DFT results

Formula & Space group & System & experiment & Functional & Remark & Result \\
\hline
WCr2Be4B4 & #139 & no spin & - & DFT (r2SCAN) & - & theoretical energy band gap 0.00 eV \\
Ca5CdNiSe7 & #160 & - & - & DFT (r2SCAN) & - & crystal density 4.54 g cm⁻³; formation energy with respect to competing phases 76 meV per atom; E_coh 4.16 eV/atom \\
S & #148 & - & S (orthorhombic, Fddd): band gap = 2.6 eV & hybrid DFT (HSE06) & - & theoretical energy band gap 2.98 eV \\
CoRu3As8 & #10 & double counting: fixed, bands: pbesol, kelvin: 600 & - & PBEsol+DMFT at 600 K with a fixed double counting & - & magnetic-ion share of the DMFT DOS at the gap edge where that share is smaller (0 if gapless or if a wide band sets the gap) 0.00 % \\
Mg5B2 & #166 & - & - & DFT (r2SCAN) & - & cell volume per atom 17.4 Å^3/atom \\
(111)-oriented ScNiCuAl surface & #216 & no spin & - & DFT (r2SCAN) & - & surface energy σ 1.68 J/m² \\
YNb3O6 & P6322 & - & - & DFT (r2SCAN) & - & crystal density 6.03 g cm⁻³; E_coh 7.04 eV/atom \\
Tl8PbSnTe6 & I4/m & - & - & r2SCAN+rVV10 & - & shear modulus 18.1 GPa; modulus of elasticity 46 GPa \\
LuB3O6 & Pca21 & - & - & hybrid DFT (HSE06) & - & theoretical energy band gap 7.29 eV \\
ordered Mg0.5Cd0.5O & #166 & - & - & DFT (r2SCAN) & - & crystal density 6.27 g cm⁻³; formation energy with respect to competing phases 59 meV per atom; E_coh 4.17 eV/atom \\
Co2FeRuS5 & #82 & - & - & r2SCAN+rVV10 & - & cell volume per atom 15.7 Å^3/atom \\
B6O3N4 & Fdd2 & (111) surface & - & DFT (r2SCAN) & may be polar & surface energy σ 1.42 J/m² \\
Sc5C2 & P-3m1 & - & - & DFT (r2SCAN) & - & crystal density 3.14 g cm⁻³; formation energy with respect to competing phases 2 meV per atom; E_coh 5.55 eV/atom; N(EF) 0.58 per eV per atom \\
NbMnAuSnSi & P21/m & - & - & DFT (r2SCAN) & - & crystal density 9.41 g cm⁻³; formation energy with respect to competing phases 183 meV per atom; E_coh 4.44 eV/atom; N(EF) 0.48 per eV per atom \\
HoTi2Al & R-3m & - & - & DFT (r2SCAN) & - & crystal density 5.82 g cm⁻³; formation energy with respect to competing phases 84 meV per atom; N(EF) 0.74 per eV per atom \\
(110)-oriented HfZn3 surface & #74 & - & - & DFT (r2SCAN) & - & surface energy σ 1.56 J/m² \\